Calculated properties

Calculations on a silicon atom occupying an indium lattice site paired with the oxygen vacancy (SiIn–VO) in cubic In2O3 (q = +3, point group C1) with r2SCAN yield a mean distance from Si to 4 O neighbours (for the defect's Si) of 1.677 Å and a net spin moment of 0 μB.
With PBEsol at r²SCAN's lattice, we obtain for a silicon atom occupying a lanthanum lattice site paired with the lanthanum vacancy (SiLa–VLa) in hexagonal La2O3 (charge state -2, C1 symmetry, close to Cs) a mean distance from Si to 4 O neighbours (for the defect's Si) of 1.668 Å.